Computed values

Task: estimate the HSE06 result for F on O's site in amorphous InGaZnO4 of low density (4.75 g/cm³) (remark: a learned potential made the glass; not checked against measurements; the sites that gave a value needn't be typical).
Answer: standard deviation across sites of the reaction energy ΔE for V_O (q = +2) + ½F2 → filled vacancy (q = +1) at EF = E_CBM 0.47 eV